Simulation summary

Calculations on the gas-phase dissociative electron attachment e⁻ + Mo(NtBu)Br2 → MoBr2⁻ + NtBu with ωB97M-V//ωB97X-D3(BJ) (remark: not checked against measurements) yield a thermochemical threshold energy at 0 K of 2.20 eV.
Calculations on CC(O)CHC(C)O adsorbed on the Rh(211) surface with r²SCAN+rVV10//rev-vdW-DF2 (remark: the same calculation in rev-vdW-DF2 missed its lab check; the slab's lower magnetic state isn't used) yield a formation energy (against CH4(g), H2O(g) and H2(g)) of 6.28 eV.
With PBE0-D3(BJ), we obtain for the gas-phase reaction AlH2(EtCp) → AlH2 + EtCp (remark: not checked against measurements) a reaction enthalpy at 298 K of 327.2 kJ/mol and a reaction entropy at 298 K and 1 bar of 171 J/(mol K).
Calculations on a neutral Y atom interacting with a neutral Te atom in vacuum (lowest-energy electronic solution found, vs. two non-interacting atoms) with scalar-relativistic Hartree-Fock (remark: not checked against measurements) yield an interaction energy (2.4 Å apart) of -1.690 eV.
Calculations on SiMe3(NMe2) adsorbed on bare CoSi2(111), ending in a Si-Co-Si trilayer (undissociated, 0.91 molecules/nm²) with rev-vdW-DF2 yield a shortest bond from adsorbate N to surface Si of 2.14 Å.
With B3LYP-D4/C-PCM with no outer waters, we obtain for aqueous-phase [MoO3F(H2O)]− (distorted trigonal bipyramidal, singlet) a bond length from Mo to F of 1.927 Å, a bond length from Mo to oxo of 1.735 Å and a bond length from Mo to water of 2.574 Å.
With RPBE, we obtain for Mg at the Rh(111)/α-quartz SiO2(0001) coincidence interface with O-terminated SiO2 (0.81 nm² of interface per solute atom, surface cell ratio 13:4, relative rotation 13.9°, residual SiO2 strain -1.5% / -1.5%) (remark: the same calculation in r2SCAN missed its lab check; an idealized interface, with no sites tried inside the SiO2; a lower, rearranged form isn't counted; the fracture surfaces are metastable; the bare oxygen-rich face may have a lower form) a Rice-Wang change in the work of separation per solute atom (negative if embrittling) (solute on the Rh fracture surface) of 0.99 eV.
With rev-vdW-DF2//r²SCAN+rVV10, we obtain for the reaction H* + H* → H2(g) (recombinative desorption) at the two atoms of one dimer (Si-H and Si-H) on H-covered Ge(001)-2×1, with its top layer of Si (2.56 nm² surface cell) (remark: not checked against measurements) a reaction energy (to the separated products) of 1.84 eV, a reaction energy (to the adsorbed products, before desorption) of 1.79 eV and a desorption energy of the gaseous product of 0.05 eV.